PBE0-D3(BJ)/SMD//B3LYP-D4 predicts that the aqueous-phase reaction of H2O2 with the titanium silicate model cluster TiF3–OSi(OH)3 that breaks the Ti–O bond but preserves the O–O bond (extra explicit waters: 3, etchant: 1 M, path: new group binds to the metal first) (remark: this method missed its lab check; the change with temperature is unreliable; the metal has fewer neighbors than in many solids, so may react far more easily than its film; the metal may hold too few waters; ωB97M-V's barriers on metals are below measured ones; forms with a further bridge, which can be much lower, were left out) has a base-10 logarithm of the per-bond Eyring rate in s⁻¹ at 80 °C and an etchant concentration of 1 mol L⁻¹ of 9.1.